Calculated properties

HISS + transition-state theory with a kT/h prefactor run on a Si dangling bond (backed by two Si and one Ge) near the interface of SiO2 on Si0.75Ge0.25(110) strained to Si, 0.8 Å into the Si0.75Ge0.25 from interface 2, total charge +1, reaction: Si-H + H on an anion → bare Si + H2 (remark: one path at one site in one model; the H2 is bound to the site; the reactants have a lower arrangement; the same calculation in HSE06 missed its lab check) finished: common logarithm of the forward rate coefficient in s⁻¹, with zero-point correction, at 125 °C = 6.4, common logarithm of the forward rate coefficient in s⁻¹, with zero-point correction, at 400 °C = 9.3
RPBE + transition-state theory with a kT/h prefactor run on near-interface O vacancy in a-Al2O3/β-Ga2O3(-201), 1.0 Å into the amorphous Al2O3 from interface 2, total charge 0, reaction: the O vacancy + H2 → 2 H on its cations (remark: one path at one site in one model; not checked against measurements) finished: common logarithm of the forward rate coefficient in s⁻¹, with zero-point correction, at 125 °C = 1.6, common logarithm of the forward rate coefficient in s⁻¹, with zero-point correction, at 400 °C = 6.4, log10 k_−1 (k_−1 in s⁻¹, reverse step, ZPE-corrected) at 125 °C = -18.0, log10 k_−1 (k_−1 in s⁻¹, reverse step, ZPE-corrected) at 400 °C = -5.1
RPBE + transition-state theory with a kT/h prefactor run on Si• with Ge, O and Si back bonds near the interface of HfO2/SiO2 on Si0.5Ge0.5(001) coherently strained to Si, 0.7 Å into the Si0.5Ge0.5 from interface 1, the upper (001) face of Si0.5Ge0.5 against SiO2, total charge 0, reaction: among the atoms of Si• + H2S, a step that breaks Ge-Si, Hf-S and S-H and forms Si-H and Si-S (remark: one path at one site in one model; a more direct path may be much lower; not checked against measurements) finished: common logarithm of the forward rate coefficient in s⁻¹, with zero-point correction, at 125 °C = -12.0, common logarithm of the forward rate coefficient in s⁻¹, with zero-point correction, at 400 °C = -1.6, log10 k_−1 (k_−1 in s⁻¹, reverse step, ZPE-corrected) at 125 °C = -13.0, log10 k_−1 (k_−1 in s⁻¹, reverse step, ZPE-corrected) at 400 °C = -2.2
r2SCAN+rVV10 + transition-state theory with a kT/h prefactor run on O vacancy near the interface of amorphous Al2O3 on single-layer MoS2, 2.6 Å into the amorphous Al2O3 from interface 2, total charge +1, reaction: H in the O vacancy → the vacancy + H on a nearby anion (remark: one path at one site in one model; not checked against measurements) finished: common logarithm of the forward rate coefficient in s⁻¹, with zero-point correction, at 125 °C = -11.5, common logarithm of the forward rate coefficient in s⁻¹, with zero-point correction, at 400 °C = -1.3, log10 k_−1 (k_−1 in s⁻¹, reverse step, ZPE-corrected) at 125 °C = 7.6, log10 k_−1 (k_−1 in s⁻¹, reverse step, ZPE-corrected) at 400 °C = 10.0
HISS + transition-state theory with a kT/h prefactor run on a regular Si-N bond near the interface of Si3N4 on Si(001), 1.8 Å into the amorphous Si3N4 from interface 1, total charge 0, reaction: among the atoms of Si-N + H2O, a step that breaks Si-N and O-H and forms Si-O and N-H (remark: one path at one site in one model; a more direct path may be much lower; more than one step, with one saddle converged; not checked against measurements) finished: common logarithm of the forward rate coefficient in s⁻¹, with zero-point correction, at 125 °C = -4.4, common logarithm of the forward rate coefficient in s⁻¹, with zero-point correction, at 400 °C = 2.9, log10 k_−1 (k_−1 in s⁻¹, reverse step, ZPE-corrected) at 125 °C = -8.5, log10 k_−1 (k_−1 in s⁻¹, reverse step, ZPE-corrected) at 400 °C = 0.5
r2SCAN + transition-state theory with a kT/h prefactor run on a C dangling bond (backed by three C) near the interface of SiO2 on diamond(111), 0.7 Å into the diamond from interface 2, total charge 0, reaction: C• + H2 → C-H + H (remark: one path at one site in one model; not checked against measurements) finished: common logarithm of the forward rate coefficient in s⁻¹, with zero-point correction, at 125 °C = 7.7, common logarithm of the forward rate coefficient in s⁻¹, with zero-point correction, at 400 °C = 10.1, log10 k_−1 (k_−1 in s⁻¹, reverse step, ZPE-corrected) at 125 °C = 8.3, log10 k_−1 (k_−1 in s⁻¹, reverse step, ZPE-corrected) at 400 °C = 10.4
HSE06 + transition-state theory with a kT/h prefactor run on Si-centred dangling bond with C₃ back-bonds near the nitrogen-incorporated SiO2/4H-SiC polar-face interfaces, 0.7 Å into the 4H-SiC from interface 1, the Si face, (0001), of 4H-SiC against nitrided SiO2, total charge 0, reaction: Si-H → H in one of that atom's back bonds (remark: one path at one site in one model; this method missed its lab check) finished: common logarithm of the forward rate coefficient in s⁻¹, with zero-point correction, at 125 °C = -28.9, common logarithm of the forward rate coefficient in s⁻¹, with zero-point correction, at 400 °C = -11.6
r2SCAN+rVV10 + transition-state theory with a kT/h prefactor run on O vacancy near the interface of HfO2/SiO2 on Si(001) (model 2), 0.5 Å into the amorphous SiO2 from interface 1, the upper (001) face of Si against SiO2, total charge 0, reaction: Si-Si + H2O → Si-OH + H-Si (remark: one path at one site in one model; the bonds that change differ from those named; not checked against measurements) finished: common logarithm of the forward rate coefficient in s⁻¹, with zero-point correction, at 125 °C = -15.9, common logarithm of the forward rate coefficient in s⁻¹, with zero-point correction, at 400 °C = -3.9, log10 k_−1 (k_−1 in s⁻¹, reverse step, ZPE-corrected) at 125 °C = -16.2, log10 k_−1 (k_−1 in s⁻¹, reverse step, ZPE-corrected) at 400 °C = -4.1
r2SCAN+rVV10 + transition-state theory with a kT/h prefactor run on threefold-coordinated Ge atom bonded to two Ge and one O, close to the Al2O3/Ge(001) interface, 0.3 Å into the Ge from interface 2, the lower (001) face of Ge against Al2O3, total charge 0, reaction: Ge-H + H2O → Ge-OH + H2 (remark: one path at one site in one model; not checked against measurements) finished: common logarithm of the forward rate coefficient in s⁻¹, with zero-point correction, at 125 °C = -6.2, common logarithm of the forward rate coefficient in s⁻¹, with zero-point correction, at 400 °C = 1.8, log10 k_−1 (k_−1 in s⁻¹, reverse step, ZPE-corrected) at 125 °C = 4.4, log10 k_−1 (k_−1 in s⁻¹, reverse step, ZPE-corrected) at 400 °C = 8.1
r2SCAN+rVV10 + transition-state theory with a kT/h prefactor run on a Ge dangling bond (backed by two Si and one Ge) near the interface of SiO2 on relaxed Si0.5Ge0.5(001), 1.4 Å into the Si0.5Ge0.5 from interface 1, total charge 0, reaction: Ge• + HF → Ge-F + H (remark: one path at one site in one model; the released atom ends up bonded, not free; not checked against measurements) finished: common logarithm of the forward rate coefficient in s⁻¹, with zero-point correction, at 125 °C = -6.2, common logarithm of the forward rate coefficient in s⁻¹, with zero-point correction, at 400 °C = 1.8, log10 k_−1 (k_−1 in s⁻¹, reverse step, ZPE-corrected) at 125 °C = -0.9, log10 k_−1 (k_−1 in s⁻¹, reverse step, ZPE-corrected) at 400 °C = 5.0
HISS + transition-state theory with a kT/h prefactor run on vacant N site near the boundary between Al2SiO5 and GaN(0001), 0.8 Å into the GaN from interface 2, the N face, (000-1), of GaN against Al2SiO5, total charge +2, reaction: H in the N vacancy → the vacancy + H on a nearby anion (remark: one path at one site in one model; may include a change elsewhere in the stack; not checked against measurements) finished: common logarithm of the forward rate coefficient in s⁻¹, with zero-point correction, at 125 °C = -17.0, common logarithm of the forward rate coefficient in s⁻¹, with zero-point correction, at 400 °C = -4.5, log10 k_−1 (k_−1 in s⁻¹, reverse step, ZPE-corrected) at 125 °C = 8.1, log10 k_−1 (k_−1 in s⁻¹, reverse step, ZPE-corrected) at 400 °C = 10.3
HISS + transition-state theory with a kT/h prefactor run on Si dangling bond back-bonded to three Si atoms near the HfO2/Si(001) interface, 0.6 Å into the Si from interface 1, the upper (001) face of Si against HfO2, total charge 0, reaction: Si-F + H2O → Si-OH + HF (remark: one path at one site in one model; the bonds that change differ from those named; an end point may not be fully relaxed; more than one step, with one saddle converged; not checked against measurements) finished: common logarithm of the forward rate coefficient in s⁻¹, with zero-point correction, at 125 °C = 0.4, common logarithm of the forward rate coefficient in s⁻¹, with zero-point correction, at 400 °C = 5.7
LC-ωPBE + transition-state theory with a kT/h prefactor run on a Ge dangling bond (backed by three Ge) near the interface of GeO2 on Ge(110), 0.9 Å into the Ge from interface 1, total charge 0, reaction: Ge• + H2 → Ge-H + H (remark: one path at one site in one model; the released atom ends up bonded, not free; may include a change elsewhere in the stack; not checked against measurements) finished: common logarithm of the forward rate coefficient in s⁻¹, with zero-point correction, at 125 °C = -3.8, common logarithm of the forward rate coefficient in s⁻¹, with zero-point correction, at 400 °C = 3.2, log10 k_−1 (k_−1 in s⁻¹, reverse step, ZPE-corrected) at 125 °C = -5.0, log10 k_−1 (k_−1 in s⁻¹, reverse step, ZPE-corrected) at 400 °C = 2.5
HISS + transition-state theory with a kT/h prefactor run on AsGaIn≡As• defect near the interface of Al2O3 on As-ended In0.5Ga0.5As(001), 1.4 Å into the In0.5Ga0.5As from interface 2, the lower As-terminated (001) face of In0.5Ga0.5As against Al2O3, total charge 0, reaction: among the atoms of As-H + HF, a step that breaks As-H, As-H and Al-F and forms As-F and H-H (remark: one path at one site in one model; a more direct path may be much lower; an end point may not be fully relaxed; more than one step, with one saddle converged; not checked against measurements) finished: common logarithm of the forward rate coefficient in s⁻¹, with zero-point correction, at 125 °C = -19.3, common logarithm of the forward rate coefficient in s⁻¹, with zero-point correction, at 400 °C = -5.9
HSE06 + transition-state theory with a kT/h prefactor run on Si dangling bond with one O and two Si back-bonds near the interface of SiO2 on Si(001) (model 3), 0.7 Å into the Si from interface 2, total charge -1, reaction: Si-H + H in a bond of the channel → bare Si + H2 (remark: one path at one site in one model; the bonds that change differ from those named; more than one step, with one saddle converged; this method missed its lab check) finished: common logarithm of the forward rate coefficient in s⁻¹, with zero-point correction, at 125 °C = 1.3, common logarithm of the forward rate coefficient in s⁻¹, with zero-point correction, at 400 °C = 6.3
HISS + transition-state theory with a kT/h prefactor run on regular Si–O bond near the SiO2/Al0.25Ga0.75N interface on the polar faces, 1.6 Å into the amorphous SiO2 from interface 1, the metal face, (0001), of Al0.25Ga0.75N against SiO2, total charge 0, reaction: Si-O + HF → Si-F + H-O (remark: one path at one site in one model; may include a change elsewhere in the stack; not checked against measurements) finished: common logarithm of the forward rate coefficient in s⁻¹, with zero-point correction, at 125 °C = -8.6, common logarithm of the forward rate coefficient in s⁻¹, with zero-point correction, at 400 °C = 0.4, log10 k_−1 (k_−1 in s⁻¹, reverse step, ZPE-corrected) at 125 °C = -24.4, log10 k_−1 (k_−1 in s⁻¹, reverse step, ZPE-corrected) at 400 °C = -8.9